1. slab model of the orthorhombic Pca21 ZrO2 (011) surface (free-standing, 8 cation layers), polar along c, 1 × (2 N in place of 3 O) on each face of the 38 Å² cell: r²SCAN+rVV10 (remark: not checked against measurements; it may have no barrier to the lower form; only metastable) normalised mid-film polar displacement δ/δ_bulk along the bulk displacement direction 44 %, magnitude of the in-plane cation–anion polar displacement at the film center 0.126 Å, out-of-plane cation displacement relative to the anions at the slab centre (towards the positive face) 0.061 Å
2. a free-standing (100) film of 7 cation layers cut from polar orthorhombic (Pca21) HfO2, polar axis c, bare: r²SCAN+rVV10 (remark: not checked against measurements) normalised mid-film polar displacement δ/δ_bulk along the bulk displacement direction 89 %, magnitude of the in-plane cation–anion polar displacement at the film center 0.256 Å, absolute value of the out-of-plane polar displacement u_OOP (cations relative to anions, slab centre) 0.000 Å